- lanthanum lutetium aluminum oxide LaLuAl2O6 in Imm2, #44: DFT-PBEsol (remark: without LO-TO splitting) highest zone-center phonon 746 cm⁻¹
- Mn6PbO8 in Fm-3m: PBE+U formation energy -1.65 eV per atom
- ordered Cd0.2Zn0.8S0.8Se0.2 in R3m, #160, +0.75% (0001) biaxial strain: DFT-PBEsol hole mass (harmonic mean over directions) 0.326 m_e, energy relative to the unstrained cell 0.797 meV/atom, mean in-plane stress, positive in tension 0.989 GPa
- PbSrZr2O6 in Cm: MACE-MPA-0 (machine-learned potential) formation energy -2.98 eV per atom